First-principles data

- TaBe2B2 in #139, compare: mixture: PBE E_g (PBE) 0.00 eV
- PbBiTe in #156, compare: mixture: PBE E_g (PBE) 0.00 eV